First-principles data

r2SCAN run on Cs2RbCaF5 in Immm finished: me*[010] = 0.48 m_0, conduction-band effective mass along a = 0.49 m_0, me* along c = 0.65 m_0
r2SCAN run on tetragonal MoRh2Zn in P4/mmm, no. 123 finished: ε1 at 633 nm = 0.98, ε2 at 633 nm = 28